We ran r2SCAN on NiErGe3 in Cmmm and found that its reflectance at 450 nm is 51 %, its reflectance at 550 nm is 54 %, its reflectance at 633 nm is 57 % and its reflectance at 650 nm is 57 %.